Q: What does HSE06 give for CsLiLa2Th5Sb8 in P3m1?
A: The calculated band-gap energy is 0.00 eV.

Q: What does HSE06 give for Al15Ti8SbO40 in Pm?
A: The calculated band-gap energy is 2.30 eV.